Nb6IrPt [Pm-3] / WC (remark: doubtful: it includes the strain energy of another functional's geometry) / alloy formation enthalpy from the Pm3̄n parent compounds Nb₃Pt and Nb₃Ir: -3.266 meV per atom